Co2Ir in P-3m1, #164 / HISS (remark: not the ground state) / density of states within about 0.4 eV of the Fermi level: 0.307 states/eV per atom / spin polarisation near the Fermi level: -1.34 % / largest spin moment on one atom: 2.518 μB
Cu4TiHf2Si4 in C2/m, #12, neutral Cu antisite on the Si site (Cu_Si) (next to 6 Cu, 2 Hf and 1 Ti), 33-atom supercell / HISS / density of states within about 0.4 eV of the Fermi level: 0.295 states/eV per atom
AlAu2Ba6 in Fmmm, #69 / HSE12s / density of states within about 0.4 eV of the Fermi level: 0.802 states/eV per atom
Al3Zn5La2 in P-4m2, #115 / BLYP / density of states within about 0.4 eV of the Fermi level: 0.449 states/eV per atom
Hf3Si2 in P4/mbm, #127, Cd substitutional on Hf (Cd_Hf) (4-fold site), dopant: Cd, 16.7% / PBEsol / density of states within about 0.4 eV of the Fermi level: 0.419 states/eV per atom
Pd3CoSi4 in Pm, #6, Ni substitutional on Co (Ni_Co), 1 out of 4 / r2SCAN+rVV10 / density of states within about 0.4 eV of the Fermi level: 0.255 states/eV per atom
HgZr in P4/mmm, #123 / PBEsol / density of states within about 0.4 eV of the Fermi level: 0.945 states/eV per atom / elastic constant C11: 118.2 GPa / elastic constant C12: 120.0 GPa / elastic constant C13: 102.9 GPa / elastic constant C33: 173.2 GPa / elastic constant C44: 77.48 GPa
In2RuMg in Cmcm, #63, Ag substitutional on Ru (Ag_Ru), 1 out of 6 / HSE06 / density of states within about 0.4 eV of the Fermi level: 0.354 states/eV per atom